Calculated properties

Formula; Space group; Theory; a-axis plasma energy [eV]; Plasma frequency along the b axis [eV]; Plasma frequency ωp along c [eV]
Ca2IrPdZn; Imm2; DFT-r2SCAN; 4.5; 3.6; 4.7